Computed values

| Formula | Case | Theory | Remark | Binding energy (positive if bound) relative to interstitial H 5.3 Å into the GaN, Fermi level at the CBM of GaN [eV] |
|---|---|---|---|---|
| Si on Ga's site with added H near the interface of pseudomorphic Al0.25Ga0.75N on GaN(0001) | 3.6 Å from the Al₀.₂₅Ga₀.₇₅N/Ga-face GaN(0001) interface (interface 1), on the GaN side | HSE | one site in one model; not checked against measurements | 0.67 |